DFT-PBE gives the Hf<sub>2</sub>ZrCN<sub>2</sub>(10-10) surface (P-3m1, no. 164) (8.4 Å thick film) an electronic density of states near the Fermi level (within about 0.2 eV) of 0.317 states/eV per atom.
DFT-PBE predicts that a film with its surfaces parallel to the (311) planes of AuGe<sub>2</sub> (film thickness ~8 Å) (remark: doubtful) has an electronic density of states near the Fermi level (within about 0.2 eV) of 0.382 states/eV per atom.
DFT-PBEsol gives the CoAuSi<sub>2</sub>(1 0 0) surface (Pmn2<sub>1</sub>, no. 31) (10.5 Å thick film) an electronic density of states near the Fermi level (within about 0.2 eV) of 0.521 states/eV per atom.
DFT-PBEsol predicts that the PdZn(11-20) surface (R-3m, no. 166) (8.5 Å thick film) has an electronic density of states near the Fermi level (within about 0.2 eV) of 0.354 states/eV per atom.
DFT (LDA) predicts that the TaAl(0 1 0) surface (Cmmm, no. 65) (19.0 Å thick film) has an electronic density of states near the Fermi level (within about 0.2 eV) of 0.555 states/eV per atom.
DFT-PBE predicts that the (10-10) surface of SnGe (P63/mmc) (7.1 Å film) (remark: doubtful) has an electronic density of states near the Fermi level (within about 0.2 eV) of 0.500 states/eV per atom.
DFT-PBE predicts that the CoAgAl<sub>4</sub>(11-20) surface (R-3m, no. 166) (6.2 Å thick film) has an electronic density of states near the Fermi level (within about 0.2 eV) of 0.609 states/eV per atom.
DFT-PBE predicts that the Nb<sub>4</sub>Ta<sub>2</sub>C<sub>3</sub>(1 1 0) surface (C2/m, no. 12) (9.2 Å thick film) has an electronic density of states near the Fermi level (within about 0.2 eV) of 0.593 states/eV per atom.
DFT-PBEsol predicts that IrPd<sub>2</sub> (Cmmm, no. 65) has an electronic density of states near the Fermi level (within about 0.2 eV) of 1.479 states/eV per atom.
vdW-DF-cx predicts that the Ti<sub>4</sub>CN(1 0 0) surface (I-4m2, no. 119) (6.2 Å thick film) has an electronic density of states near the Fermi level (within about 0.2 eV) of 0.723 states/eV per atom.
DFT-PBE predicts that the (10-10) surface of ScNbC2 (R-3m) (5.5 Å film) has an electronic density of states near the Fermi level (within about 0.2 eV) of 0.733 states/eV per atom.
DFT-PBE gives the fcc calcium(1 1 0) surface (Fm-3m, no. 225) (17.4 Å thick film) an electronic density of states near the Fermi level (within about 0.2 eV) of 1.339 states/eV per atom.
DFT-r2SCAN gives the TaNbRu<sub>2</sub>(1 1 0) surface (P4/mmm, no. 123) (8.6 Å thick film) an electronic density of states near the Fermi level (within about 0.2 eV) of 0.896 states/eV per atom.
DFT-PBE predicts that the (100) surface of Zr2SiGe (Pmn21) (5.7 Å film) has an electronic density of states near the Fermi level (within about 0.2 eV) of 0.417 states/eV per atom.
DFT-PBE predicts that the cubic zirconium mononitride(0 0 1) surface (18.2 Å thick film) has an electronic density of states near the Fermi level (within about 0.2 eV) of 0.317 states/eV per atom.
r²SCAN+D3(BJ) predicts that SnPbGe<sub>2</sub> (Pmn2<sub>1</sub>, no. 31) (remark: doubtful) has an electronic density of states near the Fermi level (within about 0.2 eV) of 0.068 states/eV per atom.
DFT-PBEsol gives GaSnTe2 (P4/mmm) an electronic density of states near the Fermi level (within about 0.2 eV) of 0.499 states/eV per atom and an average v<sub>F</sub> of 6.417 10⁵ m/s.
rev-vdW-DF2 predicts that B2 YRh (Pm-3m) has an electronic density of states near the Fermi level (within about 0.2 eV) of 0.525 states/eV per atom.
vdW-DF-cx predicts that the HfZr<sub>2</sub>N<sub>3</sub>(0 0 1) surface (Immm, no. 71) (4.8 Å thick film) has an electronic density of states near the Fermi level (within about 0.2 eV) of 0.623 states/eV per atom.
PBE+D3(BJ) predicts that CuSnO<sub>2</sub> (P4mm, no. 99) has an electronic density of states near the Fermi level (within about 0.2 eV) of 0.436 states/eV per atom and an average v<sub>F</sub> of 3.267 10⁵ m/s.
DFT-PBEsol predicts that MnNbAs<sub>2</sub> (P-3m1, no. 164) has an electronic density of states near the Fermi level (within about 0.2 eV) of 0.617 states/eV per atom, an average v<sub>F</sub> of 3.046 10⁵ m/s, a spin polarization around the Fermi energy of -22.21 % and a maximum spin magnetic moment on a single atom of 2.239 μ_B.
DFT-PBE gives CoNiCuSn (P2<sub>1</sub>/m, no. 11) an electronic density of states near the Fermi level (within about 0.2 eV) of 0.973 states/eV per atom, a spin polarization around the Fermi energy of -49.50 % and a maximum spin magnetic moment on a single atom of 1.211 μ_B.
DFT-PBE gives the TiTaSiGe(0 1 0) surface (Cm, no. 8) (3.6 Å thick film) an electronic density of states near the Fermi level (within about 0.2 eV) of 1.058 states/eV per atom.
DFT-PBEsol predicts that a film with its surfaces parallel to the (001) planes of titanium (roughly 12 Å in thickness, outermost Ti sites occupied by Fe) has an electronic density of states near the Fermi level (within about 0.2 eV) of 1.772 states/eV per atom, a spin polarization around the Fermi energy of -51.00 % and a maximum spin magnetic moment on a single atom of 2.435 μ_B.